{"compound": "monoclinic SnK5Sb3", "space_group": "P21/c", "method": "r²SCAN+rVV10", "energy of formation [eV per atom]": -0.56}
{"compound": "tetragonal In8CuSc2", "space_group": "P4/mmm", "method": "r2SCAN", "nearest neighbours (Cu–In) [Å]": 2.73, "nearest neighbours (In–In) [Å]": 3.01, "nearest neighbours (Sc–In) [Å]": 3.15}